Computed values

[r²SCAN-D4//ωB97X-D3(BJ)] abstraction reaction RhCl3 + SiH3 → RhCl2 + SiH3Cl in the gas phase (remark: the same calculation in ωB97M-V missed its lab check on transition metals' reaction enthalpies; a ground state's spin is unsure): ΔH of reaction at 298 K = -221.0 kJ/mol